First-principles data

According to HSE, interstitial O in pyrochlore La2Hf2O7 (space group Fd-3m) has a (+/0) level relative to the valence band maximum of 0.94 eV, a (+/0) level's depth below the conduction band minimum of 5.04 eV, a (0/2-) level relative to the valence band maximum of 1.59 eV and a (0/2-) level's depth below the conduction band minimum of 4.39 eV.

At the r²SCAN level, a disordered solid solution of Hf₀.₇₅Mn₀.₂₅B₂ (space group No. 191) shows a mean Hf–B NN distance of 2.49 Å and a mean Mn–B NN distance of 2.47 Å.